tetragonal ordered In0.5Al0.5P (I-42d, No. 122)
functional: r²SCAN
maximum thickness-shear electromechanical coupling coefficient k²: 0.0 %
largest effective e31 of a substrate-clamped film: 0.04 C m⁻²
energy-harvesting figure of merit FOM_max: 0 GPa

inverse spinel CuGa2O4 (Imma, No. 74), calculated at 300 K
functional: r²SCAN
κ_lat: 23 W/(m·K)
lattice contribution to thermal conductivity in the isotopically pure limit: 23 W/(m·K)
phonon thermal conductivity κph in grains of size 100 nm: 10 W/(m·K)
lattice thermal diffusivity αL: 7.5 mm²/s
CV per unit volume: 3.08 MJ/(m³ K)
heat-capacity-weighted anharmonic phonon linewidth as a percentage of frequency: 1.3

monoclinic KYSiS4 (P21, No. 4)
functional: r²SCAN
maximum phonon frequency: 595 cm-1
ωLO,max at Γ: 594 cm-1
average phonon wavenumber: 228 cm-1
Debye temp. (from avg. phonon frequency): 437 K
largest phonon band gap: 92 cm-1
zero-point energy (ZPE): 42.4 meV atom⁻¹

tetragonal Li2AgSbS4 (I-4, No. 82)
functional: r²SCAN
mean vibrational wavenumber of the Li sublattice: 311 cm-1
mean vibrational wavenumber of the Ag sublattice: 68 cm-1
mean vibrational wavenumber of the Sb sublattice: 156 cm-1
mean vibrational wavenumber of the S sublattice: 226 cm-1